Simulation summary

Compound, Space group, System, Method, Remark, Substitution energy [eV]
BiMg, "P-6m2, hexagonal", "point defect Au_{Bi}, (0001)-oriented, in-plane biaxial strain of +1%, 1 of 18 sites doped", r2SCAN meta-GGA, doubtful: it includes the strain energy of another functional's geometry, -0.98
Ba2HF3, R3m, "Se substituting for F (site 3 of 3), 1 in 12", SevenNet-l3i5 (machine-learned potential), -, 5.24
Sc2InGaO6, R3, "Cd substituting for In, 1 in 4", MACE-MPA-0 (machine-learned potential), -, 1.96
SnTiSe4, "P3m1, trigonal", "point defect Bi_{Ti}, 1/4 substitution", r2SCAN meta-GGA, doubtful: it includes the strain energy of another functional's geometry, 3.41
Ge2Si, "I-4m2, tetragonal", "point defect Sb_{Ge} (next to 4 Ge), 1/20 substitution", DFT-LDA, -, 0.97
AgYF4, "R-3m, rhombohedral", "point defect Pb_{Y}, 1/4 substitution", DFT (PBE), -, 7.96
Pt7Li, "Fm-3m, cubic", "point defect Ni_{Pt} (next to 2 Li and 10 Pt), 1/28 substitution", DFT-LDA, doubtful: it includes the strain energy of another functional's geometry, 0.25
BaGe, "Cmcm, orthorhombic", "point defect K_{Ba}, 1/16 substitution", DFT-LDA, -, 1.03
Au3K3Sb2, "R-3m, rhombohedral", "point defect Na_{K} (14-fold site), 1/12 substitution", DFT (PBEsol), -, 0.26
tsumoite (BiTe), -, "point defect S_{Te} (site 3 of 3), 1/18 substitution", rVV10, -, -0.19
InTi2N MAX phase, -, "point defect S_{N}, 1/8 substitution", DFT (PBE), doubtful: it includes the strain energy of another functional's geometry, 2.14
SnSi4C2Ge3, "Cm, monoclinic", "point defect Bi_{Ge} (site 3 of 3), 1/9 substitution", MACE-MPA-0 (machine-learned potential), doubtful: it relaxed to a cell whose proportions differ from the given one's by over 8%, 0.75